Computed values

| Compound | Symmetry | Case | lab value | Functional | Result |
|---|---|---|---|---|---|
| MgTaO3 | Pm-3m | - | - | GGA-PBE | mass per unit volume 6.611 g/cc; average nearest-neighbour interatomic distance 2.161 angstrom; a-axis lattice constant 3.992 angstrom; mean distance d$_{avg}$ of the 6 nearest atoms from the Ta site 1.996 angstrom |
| ordered Ba$_{0.5}$Sr$_{0.5}$TiO$_3$ | No. 225 | +1.5% (001) biaxial strain | - | GGA-PBE | mass per unit volume 5.347 g/cc; average nearest-neighbour interatomic distance 2.165 angstrom; distance from oxygen to the closest atom in its first coordination shell 1.975 angstrom; longest O bond length in the first coordination shell 2.024 angstrom; strain along the (001) plane normal -0.968 % |
| Ba$_2$MoO$_6$Zn | No. 225 | -0.75% (001) biaxial strain | - | GGA-PBEsol | mass per unit volume 6.778 g/cc; average nearest-neighbour interatomic distance 2.118 angstrom; distance from oxygen to the closest atom in its first coordination shell 1.917 angstrom; longest O bond length in the first coordination shell 2.143 angstrom; strain along the (001) plane normal 0.862 % |
| fluorite-type nickel disilicide | - | -2.4% uniaxial strain parallel to [001] | unstrained NiSi2 (cubic, Fm-3m): density = 4.89 g/cm³ | DFT-LDA | mass per unit volume 4.971 g/cc; average nearest-neighbour interatomic distance 2.319 angstrom; distance from nickel to the closest atom in its first coordination shell 2.319 angstrom; longest Ni bond length in the first coordination shell 2.319 angstrom; average transverse strain 0.990 % |
| WTiP2I2 | P-6m2 | - | - | rev-vdW-DF2 | mass per unit volume 6.224 g/cc; average nearest-neighbour interatomic distance 2.596 angstrom; a-axis lattice constant 3.692 angstrom; lattice parameter c 12.37 angstrom; mean distance d$_{avg}$ of the 6 nearest atoms from the Ti site 2.429 angstrom |
| HfGeO4 | Pmmn | - | - | GGA-PBE | mass per unit volume 7.084 g/cc; average nearest-neighbour interatomic distance 1.933 angstrom; a-axis lattice constant 3.135 angstrom; b-axis lattice constant 3.772 angstrom; lattice parameter c 12.49 angstrom; mean distance d$_{avg}$ of the 4 nearest atoms from the Ge site 1.919 angstrom |
| CSi2O6 | C222 | - | - | GGA-PBE | mass per unit volume 2.562 g/cc; average nearest-neighbour interatomic distance 1.489 angstrom; a-axis lattice constant 4.927 angstrom; b-axis lattice constant 8.174 angstrom; lattice parameter c 5.284 angstrom; mean distance d$_{avg}$ of the 4 nearest atoms from the C site 1.385 angstrom |
| ordered Ga$_{0.5}$Al$_{0.5}$As | No. 31 | - | - | GGA-PBEsol | mass per unit volume 4.485 g/cc; average nearest-neighbour interatomic distance 2.453 angstrom; a-axis lattice constant 4.001 angstrom; b-axis lattice constant 6.927 angstrom; lattice parameter c 6.586 angstrom; mean distance d$_{avg}$ of the 4 nearest atoms from the As site 2.456 angstrom |